{"formula": "Pb3SnIn2Fe6", "sg": "Imm2", "case": "under an applied pressure of 3 GPa", "xc": "HSE12", "remark": "not the ground state", "D(E) averaged from about 0.4 eV below to about 0.4 eV above EF [states/eV per atom]": 0.299, "degree of spin polarisation around EF [%]": -12.14, "maximum local spin moment [Bohr magnetons]": 3.019}
{"formula": "Al3CoNi", "sg": "P3m1", "xc": "PBEsol", "atomic volume [A^3/atom]": 13.4}
{"formula": "B2 HfNi", "xc": "PBEsol", "ρ [g/cm³]": 12.68, "mean nearest-neighbour distance [Å]": 2.722, "a-axis lattice constant [Å]": 3.144, "avg. NN distance at the Hf site (8 neighbors) [Å]": 2.722}
{"formula": "RuPbO3", "sg": "P21/m", "xc": "r2SCAN", "computed band gap [eV]": 0.53}
{"formula": "CoIrLaSi2", "sg": "I-4m2", "xc": "rMS-RPBEl", "atomic volume [A^3/atom]": 16.7}
{"formula": "Cu2LaO4", "sg": "I41/a", "xc": "HSE06", "magnetic moment [Bohr magnetons per atom]": 0.14}
{"formula": "delafossite ScAgO2", "sg": "R-3m", "xc": "SevenNet-l3i5 (machine-learned potential)", "ΔHf [eV atom⁻¹]": -2.28}
{"formula": "GaIn7Se4S4", "sg": "P3m1", "xc": "SCAN+rVV10", "computed Eg^dir [eV]": 0.938}
{"formula": "MoHfN2", "sg": "P4/mmm", "xc": "PBEsol", "atomic volume [A^3/atom]": 10.6}
{"formula": "AlInHg2Cl4", "sg": "Cm", "xc": "HSE06", "average electron effective mass [m_0]": 0.61}
{"formula": "Ir4ErMg", "sg": "F-43m", "xc": "r2SCAN", "ΔHf [eV atom⁻¹]": -0.66}
{"formula": "Cu4PdU", "sg": "F-43m", "xc": "vdW-DF-cx", "atomic volume [A^3/atom]": 14.0}
{"formula": "YSr2O3", "sg": "P-3m1", "case": "17% unlike-species pairs, P-3m1 ordering", "xc": "SevenNet-l3i5 (machine-learned potential)", "elastic stiffness constant C44 [GPa]": 46.31, "frequency of the highest optical mode at Γ in the computed cell [cm-1]": 382.5, "E_rel (reference: P-3m1 ordering, 33% unlike pairs) [meV per atom]": -18.60, "Hill-averaged Poisson ratio": 0.281, "polycrystalline longitudinal sound velocity [km s⁻¹]": 5.369, "vt (polycrystal) [km s⁻¹]": 2.966}
{"formula": "GaMgSiN3", "sg": "Cc", "xc": "MACE-MPA-0 (machine-learned potential)", "lowest ω_opt(Γ) (< 0 if imaginary) [cm-1]": 170.7}
{"formula": "Li4Pd", "sg": "Immm", "xc": "r²SCAN+SOC", "D(E) averaged from about 0.2 eV below to about 0.2 eV above EF [states/eV per atom]": 0.310}
{"formula": "ordered SnTe0.25S1.75", "sg": "P3m1", "case": "(0001) plane strained biaxially by +3%, remaining dimensions unchanged", "xc": "HSE06+D3(BJ)", "computed Eg^dir [eV]": 1.683}
{"formula": "Al23V4", "sg": "P63/mmc", "xc": "r2SCAN", "atomic volume [A^3/atom]": 15.8}
{"formula": "Co3Ru2Mn", "sg": "C2/m", "case": "with the lattice vectors of MnFe2Co3", "xc": "PBEsol", "D(E) averaged from about 0.2 eV below to about 0.2 eV above EF [states/eV per atom]": 1.405, "degree of spin polarisation around EF [%]": -7.84, "maximum local spin moment [Bohr magnetons]": 1.934}
{"formula": "Co2Ag2In3Sb3", "sg": "P3m1", "case": "-1.2% strain applied along the [1-100] axis", "xc": "r²SCAN+SOC", "D(E) averaged from about 0.2 eV below to about 0.2 eV above EF [states/eV per atom]": 0.500, "energy difference ΔE with respect to the unstrained lattice [meV per atom]": 0.547, "uniaxial stress σ (positive in tension) [GPa]": -0.714}
{"formula": "Ru4Ir3", "sg": "Imm2", "xc": "SevenNet-0 (machine-learned potential)", "atomic volume [A^3/atom]": 14.3}
{"formula": "Al6NAs5", "sg": "R3", "xc": "MACE-MPA-0 (machine-learned potential)", "elastic stiffness constant C44 [GPa]": 25.35, "Hill-averaged Poisson ratio": 0.331, "estimated Vickers hardness (empirical correlation) [GPa]": 4.418, "polycrystalline longitudinal sound velocity [km s⁻¹]": 5.603, "vt (polycrystal) [km s⁻¹]": 2.817, "Debye temperature ΘD from the average sound velocity [K]": 342.7}
{"formula": "UGeSe", "sg": "I4/mmm", "xc": "LDA (VWN)", "D(E) averaged from about 0.2 eV below to about 0.2 eV above EF [states/eV per atom]": 1.810, "degree of spin polarisation around EF [%]": 68.98, "maximum local spin moment [Bohr magnetons]": 1.600, "measured": "ordered moment = 0.3 μB (UGeTe type, for U)"}
{"formula": "TiAl2BaO6", "sg": "R32", "xc": "MS1", "hole effective mass mh* harmonically averaged over directions [m_0]": 1.036}
{"formula": "AlCr4Mn", "sg": "F-43m", "xc": "MGGAC", "magnetic moment [Bohr magnetons per atom]": 0.27}